r2SCAN gives SnNbO4 [Cm] an average screening contribution to the O 1s shift of 1.06 eV.